Q³ α-cristobalite SiO2(101) surface (4.9 SiOH nm⁻²), band of the skeletal bend at C bonded to Mo and O (mixed with the skeletal bend at Mo bonded to five C and O; antisymmetric Mo-C stretch of C bonded to Mo and O; the 4th highest in wavenumber of 4 such; 5 modes per cell) at the reacting site after the step Mo(CO)6 → Mo(CO)5* + CO, 1.6 nm² supercell by r2SCAN+rVV10 (remark: such values missed their lab check in r2SCAN+rVV10; the product may have lower forms; less sure, as it couples to atoms that were held) → harmonic wave number of the lowest-energy mode in the band 333 1/cm, highest harmonic frequency in the band 394 1/cm
otherwise H-covered Si(001)-2×1, band of the Si-Cl stretch of Cl bonded to Si (mixed with the motion of the slab's own bonds; 2 modes per cell) at the reacting site after the step SiH2Cl2(g) → SiH2Cl* + Cl* (at the two atoms of one dimer (bare Si and bare Si)), 2.4 nm² cell by r2SCAN+rVV10 (remark: the product may have lower forms) → harmonic wave number of the lowest-energy mode in the band 526 1/cm, highest harmonic frequency in the band 542 1/cm